With r2SCAN with HSE06 band edges, we obtain for a crystalline Hf<sub>3</sub>AlN<sub>4</sub> gate on a-Al<sub>2</sub>O<sub>3</sub>, with 2 interfacial O atoms per nm² (remark: a learned potential made the glass; doubtful) a hole barrier height of 4.896 eV. With r2SCAN with HSE06 band edges, we obtain for crystalline PdTc on amorphous HfO2 with 4.5 O/nm² between them (remark: a learned potential made the glass; doubtful) a hole barrier height of 2.698 eV.